## Al12 Fe1 Mn1 (Amm2, no. 38)
r²SCAN results
net magnetic moment μ: 0.00 μ_B/atom

## K1 O8 Ru2 (C2/m, no. 12)
r²SCAN results
resistivity × MFP, worst axis: 99.9 ×10⁻¹⁶ Ω m²
spin polarization P of the electric current: 100 %

## As1 Co1 Ir1 O6 (P-31c, no. 163)
HSE results
largest absolute integrated magnetization in any Co atomic sphere: 2.62 μ_B
largest absolute integrated magnetization in any Ir atomic sphere: 0.84 μ_B

## Ag2 Al1 Mg1 Se4 (I-4, no. 82)
r2SCAN+rVV10 results
elastic constant C16: 0.8 GPa

## Au6 Pd5 Zn1 (Cmmm, no. 65)
r²SCAN results
rigidity modulus: 34.7 GPa
Young modulus: 97.3 GPa
Poisson's ratio: 0.40
density ρ: 15.3 g/cm³
bulk modulus: 164 GPa
universal anisotropy index A^U: 1.4

## Mg12 Sn7 Sr2 (P-6, no. 174)
r²SCAN results
elastic constant C11: 90.2 GPa
elastic constant C12: 26.4 GPa
elastic constant C13: 21.5 GPa
elastic constant C33: 91.6 GPa
elastic constant C44: 21.1 GPa

## BaPrNpO6 (P-31c)
r2SCAN shifted to the HSE06 gap results
remark: 4f levels left out
direct absorption onset at α = 1 μm⁻¹: 3.36 eV
computed absorption onset relative to the band gap: 0.16 eV
direct absorption onset at α = 10 μm⁻¹: 4.27 eV
α at 589 nm (direct transitions only): 0.00 per μm
limiting efficiency of a 0.5-micrometre-thick solar cell based on the direct absorption spectrum: 1.7 %

## Mn4 Mo1 Ti5 (P4/mmm, no. 123)
r²SCAN results
titanium 3d density of states at the Fermi energy per eV per titanium atom: 1.03
molybdenum 4d density of states at the Fermi energy per eV per molybdenum atom: 0.88
manganese 3d density of states at the Fermi energy per eV per manganese atom: 0.97